Computed values

Q: What does DFT (PBEsol) give for RuB in P-6m2?
A: The energy of formation is -0.36 eV per atom.

Q: What does r2SCAN+D3(BJ) give for Hf4S3Se3Te2 in #8 (remark: doubtful)?
A: The density of states within about 0.4 eV of the Fermi level is 0.148 states/eV per atom.

Q: What does hybrid DFT (HSE06) give for copper at the titanium position (CuTi) in GaTi2C MAX phase in #194 (1 in every 16 substituted)?
A: The substitution energy is 3.98 eV.

Q: What does hybrid DFT (HSE06) give for Zn8S3Se2Te3 in #6?
A: The calculated widest gap near the Fermi level is 1.876 eV and the calculated gap between filled and empty levels is 1.876 eV.

Task: estimate the mTASK result for hafnium at the magnesium position (HfMg) in B1 MgSe (1 in every 16 substituted).
Answer: net spin moment of the cell 1.994 μB and largest spin moment on one atom 1.307 μB

Task: estimate the vdW-DF-C09 result for Al3AuLa3Si2 in #157.
Answer: density of states within about 0.4 eV of the Fermi level 0.469 states/eV per atom

Task: estimate the DFT (r2SCAN) result for silicon at the carbon position (SiC) in ZnTa4C2P in #187 (1 in every 8 substituted).
Answer: lattice constant a 3.265 Å, lattice constant c 12.42 Å, mean distance from the doped site to its 6 nearest neighbours 2.376 Å and change in volume per atom 3.007 %

Task: estimate the DFT (r2SCAN) result for silicon at the tin position (SiSn) in SnCuPdSc in #216 (1 in every 8 substituted).
Answer: substitution energy 0.13 eV

Task: estimate the DFT (PBEsol) result for Sc3GaO in P63/mmc.
Answer: energy of formation -1.55 eV per atom

Q: What does BEEF-vdW give for Ba2PdAu6Si in R-3m (remark: doubtful: it includes the strain energy of another functional's geometry)?
A: The energy of formation is -0.51 eV per atom.

Q: What does PBEsol+DMFT give for the (11-20) surface plane of RuPbTeO6 in #149 (5.3 Å thick)?
A: The largest lasting moment of a d shell in the paramagnet is 0.249 μB and the largest instantaneous moment of a d shell is 1.552 μB.

Task: estimate the DFT (r2SCAN) result for the (001) surface plane of Ti3SiC in #62 (17.6 Å thick).
Answer: calculated band gap 0.00 eV

Task: estimate the MEAM (force field) result for Fe4Mn in #139 (remark: without LO-TO splitting).
Answer: top optical phonon 277 cm⁻¹

Task: estimate the r2SCAN+rVV10+SOC result for a neutral vacancy on the titanium sublattice (VTi) (site 2 of 3) in WTaTi3C5 in #160 (40 atoms per supercell, pure elements as reference) (remark: doubtful: it includes the strain energy of another functional's geometry).
Answer: defect formation energy 7.67 eV

Task: estimate the DFT (r2SCAN) result for the (10-11) surface plane of Ga2Fe3 in #166 (13.5 Å thick) (remark: doubtful: it includes the strain energy of another functional's geometry).
Answer: surface energy 1.58 J/m²

Q: What does rMS-RPBEl give for the (100) surface of Rb5ClI4 in Immm (10.0 Å film)?
A: The ionization potential is 5.29 eV.